DFT results

With DFT (PBEsol), we obtain for Ga substituting for Sn in ScPt2Sn in P63/mmc (1 in 8) an energy of substitution of -0.18 eV.

With DFT (PBEsol), we obtain for the silver tin arsenide AgSn2As3 in Cc a Voigt–Reuss–Hill shear modulus of 19.64 GPa, an isotropic Young's modulus in the Voigt–Reuss–Hill (VRH) scheme of 52.81 GPa, a νH of 0.344, a polycrystalline longitudinal sound velocity of 3.787 km s⁻¹, a transverse sound velocity vt of the polycrystalline aggregate of 1.844 km s⁻¹ and an elastic Debye temperature θD of 204.8 K.